[PBE+D3(BJ)] MoWSe2Te2 (P-6m2), +1.5% biaxial strain parallel to (0001) (remark: doubtful): hole mass (harmonic mean over directions) = 0.868 m_e
[revPBE] SnSi3O8 (R3m): hole mass (harmonic mean over directions) = 2.035 m_e
[rVV10] AlB3N4 (C2/m), +0.5% biaxial strain in the (001) plane (remark: doubtful): hole mass (harmonic mean over directions) = 1.671 m_e
[r²SCAN+rVV10] SnZnO2 (P4mm) (remark: doubtful): hole mass (harmonic mean over directions) = 1.823 m_e
[r²SCAN] GeTe (germanium telluride), 2D sheet: hole mass (harmonic mean over directions) = 0.151 m_e
[GGA-PBE] AgCu7O4 (silver copper oxide) (C2/m), +4.5% biaxial (001) strain at constant perpendicular cell length: hole mass (harmonic mean over directions) = 0.831 m_e, energy relative to the unstrained cell = 30.67 meV/atom, mean in-plane stress, positive in tension = 6.993 GPa
[GLLB-SC] K2SeBr6 (potassium hexabromoselenate) (Fm-3m) (remark: doubtful): hole mass (harmonic mean over directions) = 1.880 m_e
[GGA-PBEsol] LuBiAl2O6 (lutetium bismuth aluminum oxide) (P4/mmm) (remark: doubtful): hole mass (harmonic mean over directions) = 1.001 m_e
[GGA-PBEsol] Sr2AlBiO6 (strontium aluminum bismuth oxide) (Fm-3m), P = 9 GPa (remark: doubtful): hole mass (harmonic mean over directions) = 0.893 m_e
[LDA] LiCaP (P-62m), +1% biaxial strain in the (0001) plane: hole mass (harmonic mean over directions) = 0.309 m_e
[GGA-PBE] RuMoSr2Ba2O8 (Amm2), +2% biaxial (001) strain at constant perpendicular cell length (remark: doubtful: the gap is so narrow that the bands may be inverted): hole mass (harmonic mean over directions) = 2.103 m_e
[TASK] WMoSe4 (P-6m2), +1.6% biaxial strain in the (0001) plane, other dimensions held: hole mass (harmonic mean over directions) = 0.730 m_e
[GGA-PBEsol] fluorite-type tin dioxide, constrained to the ZrO2 lattice (remark: doubtful: the gap is so narrow that the bands may be inverted): hole mass (harmonic mean over directions) = 1.046 m_e
[PBE+D3] SnZn2GeN4 (Pc): hole mass (harmonic mean over directions) = 0.306 m_e
[r²SCAN+D3(BJ)] ordered SnS1.5Se0.5 (Pmc2_1), +2.4% strain applied along the [010] axis (remark: doubtful): hole mass (harmonic mean over directions) = 0.686 m_e
[GGA-PBE] Y4InN5 (R-3m), on the lattice of Sc4InN5: hole mass (harmonic mean over directions) = 0.412 m_e
[LDA (VWN)] Pb2SSe, sheet (remark: doubtful): hole mass (harmonic mean over directions) = 0.155 m_e
[GGA-PBE] WN2 (tungsten dinitride) (Fd-3m), +4.5% strain applied along the [001] axis (remark: doubtful): hole mass (harmonic mean over directions) = 0.214 m_e
[LDA] YScInN3 (yttrium scandium indium nitride) (Cm), shear strain of +1.5% between the [001] and [010] directions: hole mass (harmonic mean over directions) = 0.457 m_e
[GGA-PBEsol] HfSr2GeO6 (Fm-3m), constrained to the Sr2HfSnO6 lattice (remark: doubtful): hole mass (harmonic mean over directions) = 1.229 m_e
[r²SCAN+D3(BJ)] In4Se3S (R3m): hole mass (harmonic mean over directions) = 0.179 m_e
[rev-vdW-DF2] Sr3SnI8 (strontium tin iodide) (P3m1) (remark: doubtful): hole mass (harmonic mean over directions) = 4.073 m_e
[GLLB-SC] BaSnTe2 (barium tin telluride) (R-3m) (remark: doubtful): hole mass (harmonic mean over directions) = 0.379 m_e
[GGA-PBEsol] Li2CaSiO4 (lithium calcium silicate) (P3_121), under uniaxial strain of +2.4% in the [0001] direction, other dimensions fixed (remark: doubtful): hole mass (harmonic mean over directions) = 4.360 m_e
[GLLB-SC] ScSbSeSTe, 2D sheet: hole mass (harmonic mean over directions) = 0.559 m_e
[rVV10] MgGe2ZrO5 (P3m1), +1.5% biaxial strain parallel to (0001): hole mass (harmonic mean over directions) = 4.441 m_e, energy relative to the unstrained cell = 5.037 meV/atom, mean in-plane stress, positive in tension = 3.434 GPa
[r²SCAN+D3(BJ)] Ga5Al3Se8 (P3m1): hole mass (harmonic mean over directions) = 0.426 m_e
[mBJ] TiSi2GeO8 (P-1): hole mass (harmonic mean over directions) = 1.727 m_e
[PBEsol+D3(BJ)] KInSe2 (potassium indium selenide) (I-42d), +2% biaxial (001) strain at constant perpendicular cell length: hole mass (harmonic mean over directions) = 0.633 m_e
[GGA-PBEsol] monoclinic hafnia, +1% biaxial strain parallel to (010) (remark: doubtful): hole mass (harmonic mean over directions) = 2.374 m_e
[GGA-PBE] ordered Sn0.5Si0.5O2 (C2), -1.5% biaxial strain parallel to (100): hole mass (harmonic mean over directions) = 2.144 m_e, energy relative to the unstrained cell = 1.755 meV/atom, mean in-plane stress, positive in tension = -0.784 GPa
[PBEsol+D3] ordered Mg0.25Zn0.75O (Pm), +1.5% biaxial strain parallel to (010): hole mass (harmonic mean over directions) = 0.623 m_e